InGa3Al2N6 in P3m1, neutral N vacancy (site 1 of 6), 36-atom simulation cell, with respect to the elemental phases; GGA-PBEsol (remark: doubtful: it includes the strain energy of another functional's geometry); formation energy 3.61 eV